Compound, Symmetry, Method, Computed band gap [eV]
lithium iridium selenide (LiIrSe2), #164, DD-RSH-CAM, 1.62
sodium palladium platinum selenide (Na4PdPtSe4), #8, RS-DDH, 1.59
indium oxide (InO), #139, GW (G0W0@PBEsol), 1.40
HgZn4Se2Te3, #160, TPSS, 0.00